## Y2AlGe3 (Pnma, no. 62), (101) surface
DFT-r2SCAN results
work function: 3.15 eV

## ScGa2 (Cmmm, no. 65)
r²SCAN+rVV10, with faces that a learned potential relaxed and DFT didn't results
formation energy of a 5 nm particle, from slabs that a learned potential relaxed and DFT didn't: -0.402 eV per atom

## Bi8MnSb3S16Br4 (P-1)
r²SCAN+rVV10 results
volume: 24.2 Å³/atom

## Mn4FeGe (C2/m)
DFT-r2SCAN results
bulk modulus: 99 GPa

## Sc3TiO6 (Ia-3)
DFT-r2SCAN results
calculated band gap: 1.00 eV

## brownmillerite Sr2In2O5, (211) surface
r²SCAN+rVV10 results
remark: from the mean of two unlike faces
semilocal ionisation energy: 4.47 eV
semilocal electron affinity: 3.05 eV

## ZrNb2Te6 (C2/m, no. 12), (20-1) surface
rev-vdW-DF2 results
work function: 5.07 eV

## MgBeSe2 (I-42d)
r²SCAN+rVV10 results
density: 3.76 g/cm³
energy above competing phases: 53 meV/atom
cohesive energy: 3.93 eV/atom

## Ti4NbN5 (I4/m, no. 87)
DFT-r2SCAN results
energy of formation: -1.78 eV/atom

## Hf5Se (C2/m, no. 12), (001) surface
DFT-r2SCAN results
work function: 3.84 eV

## Ca3BN3 (P4/mmm, no. 123)
an optimally tuned hybrid results
calculated band gap: 1.70 eV

## mullite-type Bi2Al4O9, Co replacing Bi (Co_Bi)
r²SCAN, against HSE06's band edges results
defect's donor level, below the conduction-band bottom: 3.46 eV
defect's acceptor level, above the valence-band top: 1.80 eV
defect's deepest level, from the nearer band edge: 1.80 eV